Crystal, Symmetry, Theory, Result, measured
monoclinic Zn₂NaK₃Ge₂, No. 6, DFT-r2SCAN, nearest neighbours (Zn–Ge) 2.40 Å; nearest neighbours (Na–Ge) 3.24 Å; nearest neighbours (K–Ge) 3.42 Å; nearest neighbours (K–K) 3.46 Å; nearest neighbours (K–Na) 3.48 Å, -
rhombohedral Ni₂CoSc₄, No. 166, DFT-r2SCAN, bulk modulus 89 GPa, -
orthorhombic Nb₈LaO₁₄, No. 55, DFT-r2SCAN, mean Bader basin volume (La) 18.9 Å³; mean Bader basin volume (Nb) 11.3 Å³; mean Bader basin volume (O) 12.4 Å³, -
Al4(PO4)3(OH)3, C2/c, DFT-r2SCAN, "electrons per atom (filled shells, O 2p) 5.1; band centre from the valence band top (filled shells, O 2p) -3.11 eV", -
orthorhombic TaRbB₂O₆, No. 31, DFT-r2SCAN, quadrupole coupling size (Ta) 1331 MHz; highest NQR line (Ta) 283 MHz; field gradient Vzz (B) 2.57 ×10²¹ V/m²; field gradient's asymmetry (B) 0.24; quadrupole coupling size (B) 2.53 MHz; highest NQR line (B) 1.28 MHz, -
monoclinic ULa₂Ba₃N₆, No. 12, DFT-r2SCAN, distance to the next valence band 0.18 eV, -
WCo6Al5, Cmmm, DFT-r2SCAN, states at the Fermi level per eV per atom of its element (W 5d) 0.47; states at the Fermi level per eV per atom of its element (Co 3d) 0.39; states at the Fermi level per eV per atom of its element (Al 3p) 0.15, -
Pd7Ag, Fm-3m, DFT-r2SCAN, states at the Fermi level per eV per atom of its element (Pd 4d) 1.19; states at the Fermi level per eV per atom of its element (Ag 4d) 0.10, -
Ti3N2, R-3c, DFT-r2SCAN, mean Bader basin volume (Ti) 10.8 Å³; mean Bader basin volume (N) 11.5 Å³, -
monoclinic CrInScCl₆, No. 5, r2SCAN+U+rVV10 shifted to the HSE06 gap, refractive index at long wavelengths 1.86; electronic permittivity 3.44; refractive index at 589 nm 1.91; birefringence at long wavelengths 0.041; birefringence at 589 nm 0.049; Abbe number 21, -
tetragonal In₃Pd₄Mg, No. 139, DFT-r2SCAN, colour CIELAB (L*) 74; colour CIELAB (a*) 19; colour CIELAB (b*) 14; colour CIELAB (C*) 24, -
triclinic C₂₀H₃₄N₆NiO₄, No. 2, r2SCAN+rVV10, bulk over shear modulus 1.99; longitudinal sound speed 4.22 km/s; transverse sound speed 2.32 km/s; mean sound speed 2.58 km/s; Debye temperature 384 K; minimum lattice thermal conductivity 1.2 W/(m K), -
orthorhombic Al₄Ni₂Sc₅, No. 55, DFT-r2SCAN, states at the Fermi level per eV per atom of its element (Sc 3d) 0.77; states at the Fermi level per eV per atom of its element (Ni 3d) 0.26; states at the Fermi level per eV per atom of its element (Al 3p) 0.33, -
VCrGa, C2/m, DFT-r2SCAN, plasma frequency 2.59 eV; rms Fermi velocity 3.04 ×10⁵ m/s; resistivity times mean free path 24.9 ×10⁻¹⁶ Ω m²; lowest plasma frequency 2.24 eV; highest plasma frequency 2.81 eV; resistivity times mean free path along best axis 22.3 ×10⁻¹⁶ Ω m², -
tetragonal Ni₄YbAs₂, No. 136, DFT-r2SCAN, bulk modulus 151 GPa, -
orthorhombic AlGa₅Ca₆, No. 65, DFT-r2SCAN, permittivity at 633 nm (ε1) -12; permittivity at 633 nm (ε2) 14, -
TbB6, Pm-3m, DFT-r2SCAN, elastic constant (C11) 487 GPa; elastic constant (C12) 29.6 GPa; elastic constant (C44) 44.5 GPa, "C11 506 GPa (single crystal, 200 K, ultrasonic), C12 55 GPa (single crystal, 200 K, ultrasonic), C44 39 GPa (single crystal, 200 K, ultrasonic)"
trigonal Au₆RbCs₃S₅, No. 157, r2SCAN+rVV10, electron density of states mass 1.2 m_e; effective density of conduction states at 300 K 3.2e+19 per cm³; distance to the next conduction band 0.44 eV; hole mass 3.6 m_e; hole density of states mass 5.4 m_e; effective density of valence states at 300 K 3.2e+20 per cm³, -
rhombohedral barium bismuthate (BaBiO₃), No. 146, r2SCAN + spin-orbit coupling, valence spin splitting 1 meV; conduction spin splitting 6 meV; conduction spin splitting coefficient α 0.07 eV Å, -
cubic ScLaF₆, No. 225, DFT-r2SCAN, formation energy -4.28 eV per atom, -
monoclinic Zn₅Mn, No. 8, DFT-r2SCAN, bulk modulus 90 GPa, -
Sr2YMnO5, Cmc21, r2SCAN+U, volume 14.4 Å³ per atom, -
ScCoPtIn, F-43m, DFT-r2SCAN, nearest neighbours (Pt–In) 2.78 Å; nearest neighbours (Sc–Co) 2.78 Å, -
tetragonal CdCuAgSiTe₄, No. 82, r2SCAN+rVV10, elastic constant (C11) 69.5 GPa; elastic constant (C12) 44.9 GPa; elastic constant (C13) 44.4 GPa; elastic constant (C33) 64.0 GPa; elastic constant (C44) 25.7 GPa; elastic constant (C66) 25.4 GPa, -